Calculated properties

## AlNbO4 (Cmmm)
MACE-MPA-0 (machine-learned potential) results
shear modulus (Hill average): 99.05 GPa
Young's modulus (Hill average): 254.6 GPa
Poisson's ratio (Hill average): 0.285
longitudinal speed of sound in a polycrystal: 8.326 km/s
transverse speed of sound in a polycrystal: 4.562 km/s
elastic Debye temperature: 687.4 K

## Cd4Hg2S3TeSe2 (Cm), (001) in-plane biaxial strain of -3.6%
SevenNet-0 (machine-learned potential) results
lowest optical phonon at the zone centre (negative if imaginary): 11.27 cm⁻¹

## Mg2ZnC3N6 (C2/m)
DFT-PBEsol results
energy of formation: -0.45 eV/atom

## MgZnHg2S4 (I-42m), using the MgCdHg2S4 cell parameters
DFT-PBEsol results
remark: without LO-TO splitting
top optical phonon: 292 cm-1

## SnPt3O8 (C2/m)
DFT-PBEsol results
hole mass (harmonic mean over directions): 1.391 m_e
shear modulus (Hill average): 88.71 GPa
Young's modulus (Hill average): 233.2 GPa
highest zone-centre vibration of the computed cell: 750.9 cm⁻¹
energy of mixing from PtO2 and SnO2 in the Pnnm structure: 23.78 meV/atom
Poisson's ratio (Hill average): 0.315

## InSiS3 (P-31m)
HSE06+D3(BJ) results
computed band gap: 2.14 eV

## Ta2SiP3 (P-4m2)
MACE-MPA-0 (machine-learned potential) results
shear modulus (Hill average): 81.87 GPa
Young's modulus (Hill average): 209.8 GPa
elastic constant C11: 238.5 GPa
elastic constant C12: 114.0 GPa
elastic constant C13: 111.0 GPa
elastic constant C33: 296.8 GPa

## hexagonal ZnSe, uniaxial strain ∥ [1-100]: +3%
Stillinger-Weber (force field) results
energy relative to the unstrained cell: 4.932 meV/atom
uniaxial stress, positive in tension: 2.463 GPa